{"compound": "the reaction NH2NH* → NH2N* + H* on Rh(211)", "method": "optB88-vdW//rev-vdW-DF2", "remark": "not checked against measurements", "surface reaction energy ΔE, each adsorbate in its own cell [eV]": 0.01}
{"compound": "amorphous InGaZnO4 with a low mass density of 5.24 g cm⁻³", "system": "O atom (bonded to 3 In and 1 Zn at 2.01 to 2.29 Å), defect-free quenched configuration #1", "method": "HSE06 on r2SCAN geometries", "remark": "such values missed their lab check; a learned potential made the glass", "¹⁷O quadrupolar coupling constant C_Q [MHz]": 2.11}
{"compound": "SrTiO3 perovskite (1 W_Ti + 1 Sr vacancy per 8 f.u.)", "system": "lowest arrangement found, stress-free, space group R3, pseudocubic axes a ≤ b ≤ c", "method": "r2SCAN+rVV10", "remark": "not checked against measurements; omits the quantum motion that keeps real SrTiO3 non-polar; includes local shifts around the defects", "site-averaged Ti polar displacement δ_a [angstrom]": 0.058, "b component of the average Ti polar displacement [angstrom]": 0.058, "mean polar off-centring of titanium along the c axis [angstrom]": 0.058}
{"compound": "ruthenium", "space_group": "P6_3/mmc, hexagonal", "system": "free-standing 1.07 nm thick (0001) film, 5 layers of atoms, upper face decorated with ordered oxygen adatoms at an areal density of 7.9 nm⁻²", "method": "RPBE on rescaled r2SCAN geometries", "remark": "not checked against measurements", "adsorption energy per O atom relative to ½ O2 (negative = bound, no ZPE) [eV]": -2.42}
{"compound": "H-terminated Si0.5Ge0.5(100)-(2×1) (one H per dimer atom)", "system": "surface Ge atom (bonded to 2 H and 2 Si; 0.1 Å above the adsorbate-free surface's top heavy atom) beside reacted F2 (split into 2 × F (on Si)), θ = 0.82 nm⁻²", "method": "r2SCAN+rVV10", "remark": "one random arrangement of the alloy; other products may be lower", "Ge-H bond length (min) [angstrom]": 1.52, "max. Ge-H bond distance [angstrom]": 1.54, "Ge-Si bond length (min) [angstrom]": 2.39, "max. Ge-Si bond distance [angstrom]": 2.40}
{"compound": "non-crystalline Al2O3 with 7.2 surface OH groups per square nanometer", "system": "reaction O-H* + SiPh(OMe)3 → O-SiPh(OMe)2* + MeOH (SiPh(OMe)3 = trimethoxy(phenyl)silane), 2.22 nm² supercell", "method": "HSE06-D3(BJ)//r2SCAN+rVV10", "remark": "r2SCAN+rVV10 missed its lab check on barriers; a higher saddle may lie on the way; a lower path may exist; an unconfirmed saddle; one patch of a glass that a learned potential made; the saddle may be that of another motion; the slab has a lower form", "E_a from the adsorbed state [eV]": 0.23, "transition-state energy relative to the separated reactants [eV]": -1.47}
{"compound": "amorphous In-Zn oxide (In:Zn = 1:2)", "system": "Zn atom (neighbours O at 1.91, 1.94 and 1.95 Å; H at 1.70 Å; nearest metal In at 2.87 Å; 1.7 Å from the defect) at an O vacancy holding one H (charge -1; as H on metal; the missing O was bonded to 2 In and 2 Zn; nearest metals Zn at 1.9 Å, Zn at 2.0 Å, In at 2.2 Å, In at 2.4 Å and Zn at 3.3 Å)", "method": "LAK ΔSCF on r2SCAN geometries", "remark": "not checked against measurements; a learned potential made the glass; it may ionize in a larger cell; metals trap two of the electrons, and in HSE06 such forms are almost never as stable as charge +1; without the cell's charged background, about 0.2 eV higher per unit of positive charge", "Zn 2p XPS binding energy shift vs. the mean over Zn atoms in the defect-free film [eV]": 0.12}
{"compound": "amorphous 1:3:2 indium-gallium-zinc oxide", "system": "Zn atom (bonded to 4 O; 3.31 Å from the defect) at interstitial H (charge +1; as a hydroxyl; nearest metals Ga at 2.3 Å, Zn at 2.4 Å, Ga at 3.3 Å, Zn at 3.3 Å and Zn at 3.4 Å)", "method": "r2SCAN meta-GGA", "remark": "not checked against measurements; a learned potential made the glass; without the cell's charged background, about 0.2 eV higher per unit of positive charge; with the core hole its sign may differ", "initial-state chemical shift of the Zn 1s binding energy from its mean in the defect-free film [eV]": 0.39, "initial-state chemical shift of the Zn 1s XPS binding energy from the same atom's defect-free value [eV]": 0.26}
{"compound": "[Cu(H2O)6]²⁺(aq) + C3H4N2(aq) ⇌ [Cu(C3H4N2)(H2O)5]²⁺(aq) + H2O", "system": "ligand, in any protonation state: pyrazole", "method": "LC-ωPBE-D3(BJ)/SMD//B3LYP-D4 with no outer waters", "remark": "the same calculation in ωB97M-V/SMD missed its lab check; the method's mean absolute error on like measurements is 8.8 log units", "log10 of the stability constant at 25 °C": 5.8}
{"compound": "gas-phase adduct of RhF6 with HI preceding protonolysis to RhF5I and HF", "system": "spin quartet", "method": "PW6B95-D3(BJ)//ωB97X-D3(BJ)", "remark": "not checked against measurements", "ΔH_298 with respect to the isolated reactants [kJ/mol]": -111.3}
{"compound": "(110) slab in vacuum with 12 cation layers cleaved from bulk rock-salt MgO (space group Fm-3m)", "system": "no adsorbates", "method": "one-shot HSE06 on r2SCAN+rVV10 orbitals and geometries", "remark": "not checked against measurements; the k-mesh can miss a band edge", "ionization energy averaged over both surfaces [eV]": 5.70, "electron affinity referenced to the mean vacuum level of the two surfaces [eV]": 2.10, "computed band gap E_g (counting any surface states) [eV]": 3.60}
{"compound": "Mo_2 on O-terminated TiN(111), O filling every site of the next N layer", "system": "unreacted with the surface", "method": "DFT (PBEsol)", "remark": "the same calculation in r2SCAN+rVV10 missed its lab check; an idealized termination", "energy of the heaped or upright form less the flat-lying form [eV]": 0.61}